Calculated properties

We ran B3LYP-D4/C-PCM with 12 explicit outer waters on [Zn(SO4)2(H2O)4]2- (solvent: water) (octahedral, singlet, ligand bound by 2 sulfuryl O; ligand, in any protonation state: sulfate) and found that its mean bond length from Zn to the ligand's sulfuryl O is 2.093 Å, its mean bond length from Zn to water is 2.153 Å, its number of hydrogen bonds donated to the outer waters is 4 and its number of hydrogen bonds accepted from the outer waters is 11.